[EAM (force field)] Pt3Au2 intermetallic (space group P-3m1, #164): bulk elastic modulus = 205 GPa
[r2SCAN+rVV10] SrNiMnZn intermetallic (space group R3m, #160): mean density of states in a window of roughly ±0.2 eV centred on E_F = 0.637 states/eV per atom, average Fermi velocity = 3.720 10⁵ m/s, DOS spin polarization near E_F = -39.92 %, maximum local spin moment = 3.936 μB
[HSE06] ordered Ga0.2Al0.8N (space group I4/m, #87): calculated smallest valence-to-conduction band gap at the same k-point = 5.288 eV
[PBEsol] sodium europium bismuth sulfide (Na3EuBi2S6) (space group C2/m, #12): formation energy = -1.06 eV atom⁻¹
[PBE0] cesium rubidium lithium sulfide (CsRbLi2S2) (space group P4mm, #99): cell volume per atom = 25.0 Å³ per atom
[r2SCAN+SOC] zirconium copper germanide (ZrCu2Ge2) (space group I4/mmm, #139): cell volume per atom = 15.4 Å³ per atom
[PET-MAD-S 1.6 (machine-learned potential)] ordered K0.2Na0.8Br (space group R-3m, #166): formation energy = -1.94 eV atom⁻¹
[PBEsol] Mg3Cu2Ag3 intermetallic (space group P-62m, #189): formation energy = -0.10 eV atom⁻¹
[r2SCAN0] Ba2Bi2O2S3 (space group C2/m), -1.5% biaxial strain in the (100) plane: calculated band gap = 3.15 eV
[r2SCAN+D4] stibnite (S3Sb2) (remark: doubtful: it includes the strain energy of another functional's geometry): formation energy = -0.37 eV atom⁻¹; vs measured: formation enthalpy = -35.7 kcal/mol (291 K)
[r2SCAN+rVV10] HfSnSe2Te2 (space group P-3m1): theoretical density = 6.742 g cm⁻³, avg. NN distance r_NN = 2.804 Å, a-axis length = 3.915 Å, c lattice constant = 13.18 Å, average distance from the Sn site to its 6 nearest neighbors = 2.901 Å
[HSE06] AgAuSe2Sr2Te4Y2 (space group Amm2, #38): highest Gamma-point phonon wavenumber of the calculated cell = 172.9 1/cm, formation energy referenced to the Cmcm phases of SrYAuSeTe2 and SrYAgSeTe2 = -0.471 meV atom⁻¹